Calculated properties

Cu2(BF4)F3 in P-1 was studied in r²SCAN+U+rVV10, where its modulus of rigidity (G) equals 17 GPa and its tensile modulus equals 43 GPa.